Calculations on a single Al adatom at an A step (with a square microfacet), with Ti in every second site of its edge, of Al(111) with RPBE (remark: the same calculation in r2SCAN+rVV10 missed its lab check on metal adatoms; the slab's magnetism may be an artefact; the added element's arrangement is assumed) yield an adsorption energy at the step's foot, from the free atom (negative if bound) of -3.247 eV.

With DFT-PBEsol, we obtain for a single Mg adatom at a B step (with a triangular microfacet) of Ru(0001) (remark: the same calculation in r2SCAN+rVV10 missed its lab check on metal adatoms) an adsorption energy at the step's foot, from the free atom (negative if bound) of -3.009 eV.

With DFT-PBEsol, we obtain for a single Al adatom at an A step (with a square microfacet) of Ir(111) (remark: the same calculation in r2SCAN+rVV10 missed its lab check on metal adatoms) an adsorption energy at the step's foot, from the free atom (negative if bound) of -6.193 eV.

With DFT-PBEsol, we obtain for an isolated Zr adatom at the A-type step (square microfacet) of Hf(0001) (remark: the same calculation in r2SCAN+rVV10 missed its lab check on metal adatoms) an adsorption energy at the step's foot, from the free atom (negative if bound) of -6.497 eV.

Calculations on a lone Zn adatom at a step of Cu(100) whose edge runs along a close-packed row with DFT-PBEsol (remark: the same calculation in r2SCAN+rVV10 missed its lab check on metal adatoms) yield an adsorption energy at the step's foot, from the free atom (negative if bound) of -1.998 eV.

Calculations on a single Hf adatom at an A step (with a square microfacet) of Pd(111) with RPBE (remark: the same calculation in r2SCAN+rVV10 missed its lab check on metal adatoms; the adatom is metastable, as it's lower once it enters or rearranges the surface; the slab's magnetism may be an artefact) yield an adsorption energy at the step's foot, from the free atom (negative if bound) of -8.044 eV.

With r2SCAN+rVV10, we obtain for a lone Ta adatom at a step of Pt(100) whose edge runs along a close-packed row (remark: this method missed its lab check on metal adatoms; the adatom is metastable, as it's lower once it enters or rearranges the surface; the program warned about an electronic state) an adsorption energy at the step's foot, from the free atom (negative if bound) of -10.097 eV.

With r2SCAN+rVV10, we obtain for a lone Ti adatom on stepped Os(0001) at the B step (triangular microfacet) (remark: this method missed its lab check on metal adatoms) an adsorption energy at the step's foot, from the free atom (negative if bound) of -6.415 eV.

Calculations on an isolated Au adatom at the A-type step (square microfacet) of Rh(111) with DFT-PBEsol (remark: the same calculation in r2SCAN+rVV10 missed its lab check on metal adatoms) yield an adsorption energy at the step's foot, from the free atom (negative if bound) of -4.164 eV.

With RPBE, we obtain for an isolated Sb adatom at the A-type step (square microfacet) of Zn(0001) (remark: not checked against measurements) an adsorption energy at the step's foot, from the free atom (negative if bound) of -2.714 eV.

Calculations on a lone Sb adatom on stepped Ti(0001) at the B step (triangular microfacet) with DFT-PBEsol (remark: not checked against measurements) yield an adsorption energy at the step's foot, from the free atom (negative if bound) of -5.470 eV.